Calculated properties

| Compound | Space group | System | Method | Remark | Result |
|---|---|---|---|---|---|
| the gas-phase reaction [In(NEt2)]2 → 2 In(NEt2) | - | - | a collision-limit estimate on r2SCAN-D4//PBE0-D3(BJ) | not checked against measurements | maximum possible log10 k∞ at 200 °C, k∞ in s⁻¹ 7.3; maximum possible log10 k∞ at 300 °C, k∞ in s⁻¹ 9.3; maximum possible log10 k∞ at 400 °C, k∞ in s⁻¹ 10.7 |
| clean Cu(111) | - | inhibitor layer of iodoethane (bound by EtI → C2H5* + I*), 1.48 nm² cell | rev-vdW-DF2//r2SCAN+rVV10 | r2SCAN+rVV10 missed its lab check on layers' densities and losses | stepwise reaction energy per added molecule for a coverage increase from 0 to 0.7 molecules/nm² -1.28 eV; stepwise reaction energy per added molecule for a coverage increase from 0.7 to 1.3 molecules/nm² -1.34 eV; stepwise reaction energy per added molecule for a coverage increase from 1.3 to 2 molecules/nm² -1.43 eV; stepwise reaction energy per added molecule for a coverage increase from 2 to 2.7 molecules/nm² -1.45 eV; stepwise reaction energy per added molecule for a coverage increase from 2.7 to 3.4 molecules/nm² -0.18 eV |
| bixbyite diindium trioxide | - | complex formed by Si on the In site and an O self-interstitial, charge +1, on the In site with 6 O at 2.13 to 2.23 Å, atom: O with 1 O at 1.48 Å and 1 Si at 1.73 Å, part of the defect | PBEsol ΔSCF on r2SCAN geometries | such values missed their lab check | ΔEB(O 1s) relative to the perfect crystal 2.62 eV |
| pristine CoSi2(111) terminated by a complete Si–Co–Si triple layer | - | C atom (in C4H12NSi; bonded to 2 H, N and C; one of 2 alike) of reacted SiH3(NEt2) (split into C4H12NSi (on Co and Si) and H (on Co and Si)), coverage 0.91 per nm² | r2SCAN ΔSCF on r2SCAN+rVV10 geometries | not checked against measurements; other products may be lower | core-level C 1s binding-energy shift (relative to C bonded to 2 H, N and C in gaseous SiH3(NEt2), after adding the adsorbate-free surface's work function) -0.53 eV; initial-state part of the C 1s shift (relative to C bonded to 2 H, N and C in gaseous SiH3(NEt2), after adding the adsorbate-free surface's work function) 1.49 eV; final-state (screening) part of the C 1s shift (relative to C bonded to 2 H, N and C in gaseous SiH3(NEt2), after adding the adsorbate-free surface's work function) -2.02 eV |
| Si3Ge (P-4m2) with Al on 2.08% of the Ge sites (2.5×10²⁰ cm⁻³) | - | ordered alloy, periodic array of neutral dopants, at the undoped r2SCAN lattice, no spin-orbit coupling | r2SCAN | the same calculation in HSE06 missed its lab check | free-hole optical mass m_opt 0.324 m₀; unscreened free-carrier plasma energy 1.03 eV |
| anatase (titanium(IV) oxide) | - | complex formed by H at an interstitial site and H at an interstitial site, charge +2, C2h symmetry, local vibrational mode: the 3rd highest of 4, shared by the defect's H and H | r2SCAN | - | harmonic frequency ω 956 cm^-1 |
| hexagonal Ru (elemental ruthenium) | P63/mmc | N in an interstitial site at an edge ⟨a⟩ dislocation on the basal plane, Burgers vector 1/3⟨11-20⟩, line along ⟨1-100⟩, glide plane (0001), one defect per 9.3 Å of line | PBEsol | - | distance between N and its closest neighboring atom at the core 1.93 Å; Loewdin partial charge of the nitrogen atom at the dislocation core -0.57 e; distance of the lowest-energy site from the dislocation core centre 1.9 Å; ΔV/V (Voronoi) of its most favorable site in the clean core 6.4 % |
| the gas-phase dissociative ionization e⁻ + AlMeCl → AlMe + Cl⁺ + 2 e⁻ | - | - | ωB97M-V//ωB97X-D3(BJ) | not checked against measurements | minimum energy thermochemically required for the reaction at 0 K 16.49 eV |
| adsorbed CHCHC on the Al-terminated γ-TiAl(110) surface | - | - | rev-vdW-DF2 | - | Bader net charge Q_ads -3.01 e; adsorption-induced work function change at a coverage of one adsorbate per 1.37 nm² -0.21 eV; harmonic ν_max of the adsorbate 2958 cm^-1 |
| amorphous In-Ga-O with In:Ga = 1:1 | - | In atom (with a share of the trapped electrons; neighbours O at 2.08, 2.11 and 2.27 Å; nearest metal Ga at 2.65 Å; 1.47 Å from the defect) at an O vacancy holding one H (charge -1; as H on metal; the missing O was bonded to 1 In and 2 Ga; nearest metals In at 1.5 Å, Ga at 1.7 Å, Ga at 2.7 Å, Ga at 3.5 Å and In at 3.7 Å) | r2SCAN ΔSCF | not checked against measurements; a learned potential made the glass; metals trap two of the electrons, and in HSE06 such forms are almost never as stable as charge +1; without the cell's charged background, about 0.2 eV higher per unit of positive charge | XPS chemical shift ΔEb of the In 3d level relative to its mean in the defect-free film -0.30 eV |
| second transition state in the aqueous cleavage of the B-O bond of B(OH)2-OSi(OH)3 (a cluster model of borosilicate glass) by NH3 | - | 3 further explicit waters, etchant at 1 mol/L, associative path; at this point: 3 H transfers | ωB97M-V/SMD//B3LYP-D4 | - | B-O Wiberg bond order (bond to the leaving group) 0.70; intrinsic atomic orbital partial charge on the central boron atom 0.88 e; IAO-derived partial atomic charge on the O being displaced -0.81 e |
| the gas-phase dissociative electron attachment e⁻ + SiFClI → SiClI⁻ + F | - | - | ωB97M-V//ωB97X-D3(BJ) | not checked against measurements | minimum energy thermochemically required for the reaction at 0 K 3.12 eV |